rubidium gallium chromium oxide RbGaCr2O8 [C2/m, No. 12], Ba dopant on a Rb site by HSE06 hybrid DFT (remark: further charges may be stable) => charge-state transition level (1+/0) referenced to the VBM 2.82 eV, donor ionization energy (1+/0) 0.94 eV